First-principles data

Compound & Symmetry & Functional & Computed energy band gap [eV] \\
\hline
trigonal Ti$_2$Pt$_3$S$_5$Se$_5$ & No. 156 & rev-vdW-DF2 & 0.00 \\